{"formula": "In3Al2P3As2", "sg": "Imm2", "case": "(001) biaxial strain, ε∥ = +2%, ε⊥ = 0", "xc": "r2SCAN meta-GGA", "energy relative to the unstrained structure [meV/atom]": 9.438, "mean in-plane normal stress in the tension-positive convention [GPa]": 2.954}
{"formula": "AgInTe2O8", "sg": "C2/m", "case": "+3% (001) biaxial strain", "xc": "r²SCANh", "remark": "doubtful: it relaxed to a cell whose proportions differ from the given one's by over 8%", "calculated smallest direct gap [eV]": 1.312, "energy relative to the unstrained structure [meV/atom]": 5.975, "mean in-plane normal stress in the tension-positive convention [GPa]": 2.165}
{"formula": "Sr2Ir2CdSi", "sg": "P4mm", "xc": "HSE06 hybrid DFT", "electronic DOS in a window of about ±0.4 eV centered on the Fermi energy [states/eV per atom]": 0.165}
{"formula": "MgAl2Se4", "sg": "P-42m", "xc": "GGA-PBEsol", "VRH shear modulus G [GPa]": 19.16, "Young's modulus (Voigt–Reuss–Hill average) [GPa]": 49.72, "elastic stiffness constant C11 [GPa]": 61.18, "elastic stiffness constant C12 [GPa]": 45.63, "elastic stiffness constant C13 [GPa]": 27.30, "elastic stiffness constant C33 [GPa]": 52.64}
{"formula": "L12 Ni3In", "case": "-2.4% [001] uniaxial strain", "xc": "WC", "electronic DOS in a window of about ±0.2 eV centered on the Fermi energy [states/eV per atom]": 1.034, "avg. Fermi velocity vF [10⁵ m/s]": 2.306, "degree of spin polarisation around EF [%]": -46.11, "largest local magnetic moment (spin contribution) [Bohr magnetons]": 0.266}
{"formula": "Co2CuAl3", "sg": "Cmmm", "xc": "PET-OMat-S (machine-learned potential)", "bulk elastic modulus [GPa]": 151}
{"formula": "Sb3Se2", "sg": "R-3m", "case": "-3.6% biaxial strain in the (0001) plane", "xc": "SevenNet-l3i5 (machine-learned potential)", "volume per atom [Å3/atom]": 28}
{"formula": "BeCdHg2Te4", "sg": "P-42m", "xc": "GGA-PBEsol", "volume per atom [Å3/atom]": 31}